Simulation summary

Crystal & Symmetry & Case & Theory & Remark & Highest Γ-point phonon frequency [1/cm] \\
\hline
Al2 La4 O1 & #139 & - & hybrid DFT (HSE06) & without LO-TO splitting & 352 \\
P1 S1 Sb1 & #129 & - & HSE06+D3(BJ) & without LO-TO splitting & 245 \\
Al4 Co5 & #139 & - & PET-OMat-S (machine-learned potential) & without LO-TO splitting & 379 \\
Fe5 Ni6 Pt1 & #71 & - & SevenNet-l3i5 (machine-learned potential) & without LO-TO splitting & 268 \\
Ag2 Hf1 Rh4 Si1 & #123 & - & MACE-MPA-0 (machine-learned potential) & without LO-TO splitting & 247 \\
Ba2 O6 Sc1 Sr1 & #225 & - & PET-OMat-S (machine-learned potential) & without LO-TO splitting & 607 \\
TiSSe & I212121 & -1% uniaxial strain along [010] & DFT-PBEsol & without LO-TO splitting & 419 \\
Ba1 Cu1 Sb1 Te3 & #11 & - & MACE-MPA-0 (machine-learned potential) & without LO-TO splitting & 151 \\
BaSrAgP & F-43m & - & DFT-PBEsol & without LO-TO splitting & 140 \\
Ag1 Hf3 Mn2 & #123 & - & hybrid DFT (HSE06) & without LO-TO splitting & 275 \\
Ga1 Li1 S2 & #122 & - & PET-MAD-S 1.6+D3(BJ) (machine-learned potential) & without LO-TO splitting & 396 \\
Ca1 Ge1 Na1 Tl1 & #216 & - & PET-OMat-S (machine-learned potential) & without LO-TO splitting & 166 \\
CsRbNa4As2 & Pmm2 & - & MACE-MPA-0 (machine-learned potential) & without LO-TO splitting & 200 \\
Nb15V & Cmmm & - & MACE-MPA-0 (machine-learned potential) & without LO-TO splitting & 220 \\
SiCl3At & Pmn21 & - & PET-MAD-S 1.6+D3(BJ) (machine-learned potential) & without LO-TO splitting & 583 \\
C1 Cd1 N2 & #122 & in the ZnCN$_2$ lattice & DFT-PBEsol & without LO-TO splitting & 2120 \\
Ba1 O4 Sr1 & #12 & - & DFT-PBEsol & without LO-TO splitting & 929 \\
Ag1 La1 Pt4 & #216 & - & hybrid DFT (HSE06) & without LO-TO splitting & 230 \\
Fe1 Ge1 Re1 Rh1 & #216 & - & MACE-MPA-0 (machine-learned potential) & without LO-TO splitting & 172 \\
Hg1 O9 Sb2 Sr3 & #164 & - & PET-OMat-S (machine-learned potential) & without LO-TO splitting & 736 \\
SrLiBi & P-6m2 & - & hybrid DFT (HSE06) & without LO-TO splitting & 364 \\
FrKNaAs & P-3m1 & - & PET-MAD-S 1.6 (machine-learned potential) & doubtful: it relaxed to a cell whose proportions differ from the given one's by over 8%; without LO-TO splitting & 171 \\
C7H4NiO2S7 & C2/c & at 2 GPa & rVV10 & without LO-TO splitting & 3055 \\
K2UO4 & Cmmm & - & DFT-PBEsol & without LO-TO splitting & 693 \\